Calculated properties

Task: estimate the r2SCAN+rVV10 result for the etch step *TiF + *F → TiF2(g) (the Ti is an adatom, and takes F from the terrace) on Ti(0001) with 0.8×10¹⁴ F/cm² on its terrace (1.19 nm² supercell) (remark: not checked against measurements; r2SCAN+rVV10's magnetism here may be an artefact).
Answer: reaction energy excluding product desorption 0.53 eV and reaction energy to the most stable adsorbed product state found 0.21 eV

Task: estimate the r2SCAN+rVV10 result for baddeleyite-type (P21/c) ZrO2 with Al substituting 6.25% of the cations, dopant-compensating vacancies on 1.56% of the O sites and additional uncompensated vacancies on 3.12% of the O sites (zero stress, one Zr30Al2O61 special quasirandom structure (SQS)).
Answer: volumetric mass density 5.655 g/cm^3 and effective polar phonon frequency 357 cm^-1